Simulation summary

Formula & Symmetry & Functional & Result \\
\hline
BeMn2F6 & Pnma & r²SCAN+U & bulk modulus B 81 GPa \\
MoGeBi & C2/m & r²SCAN+rVV10 & atomic volume 21.4 Å³ per atom \\
hexagonal C3PtTi2W2 & P6_3/mmc & GGA-PBEsol & formation energy from the elements -0.54 eV per atom \\
triclinic O5RuW & P-1 & r²SCAN+rVV10 & density ρ 7.68 g cm⁻³; energy relative to competing phases 32 meV atom⁻¹; E_coh 6.02 eV per atom; electronic DOS g(E_F) 0.15 per eV per atom \\
zinc-blende CGe & F-43m & r²SCAN & computed minimum direct band gap 3.76 eV \\
triclinic O5RuSr & P-1 & r²SCAN & atomic volume 16.3 Å³ per atom \\
tetragonal Fe20Lu2Ta5V3 & I-4m2 & r²SCAN & maximum local magnetic moment 2.55 Bohr magnetons; saturation magnetization 1.02 T; unsigned degree of spin polarisation at E_F 7 % \\
SbAs & R-3m & r²SCAN & bulk modulus B 23 GPa \\